Simulation summary

## AlN, germanium–silicon complex (Ge_Al–Si_Al), defect charge of -2
r²SCAN results
remark: such values missed their lab check
initial-state ΔBE(N 1s) vs. defect-free crystal (single atom at r = 5.7 Å from defect center): -1.27 eV
ΔEB(N 1s) relative to the perfect crystal (initial state, mean of 2 atoms 6.2 Å from the defect centre): -1.19 eV

## h-BN [P6_3/mmc, hexagonal], beryllium–vacancy complex (Be_B–V_N), expt. lattice, Q = -2
r²SCAN results
remark: such values missed their lab check
ΔEB(N 1s) relative to the perfect crystal (initial state, mean of 2 atoms 2.0 Å from the defect centre): -3.14 eV
ΔEB(N 1s) relative to the perfect crystal (initial state, mean of 2 atoms 2.5 Å from the defect centre): -1.80 eV
ΔEB(N 1s) relative to the perfect crystal (initial state, mean of 2 atoms 3.0 Å from the defect centre): -1.93 eV
initial-state ΔBE(N 1s) vs. defect-free crystal (single atom at r = 3.7 Å from defect center): -1.73 eV